{"formula": "In₅Se₇", "sg": "R-3", "xc": "r2SCAN+rVV10", "net magnetization [Bohr magnetons per atom]": 0.00}
{"formula": "MgVO₂", "sg": "Fd-3m", "xc": "r2SCAN+U", "density ρ [g/cc]": 4.60, "energy relative to the most stable decomposition products [meV atom⁻¹]": 3}